formula, system, functional, remark, core-level Al 2p3/2 binding-energy shift (relative to the substrate's own line) [eV]
amorphous Al₂O₃ with 7.2 F atoms/nm², "surface Al atom (bonded to F and 3 O; 1.6 Å below the adsorbate-free surface's top heavy atom) beside intact adsorbed NH3, areal coverage of 0.90 per square nanometer", HSE06 ΔSCF on r2SCAN+rVV10 geometries, "its lab check passed, but had no case like this; one small patch, and a learned potential made the glass; the surface is metastable, as it has a lower form; a bond of the surface opens", -0.09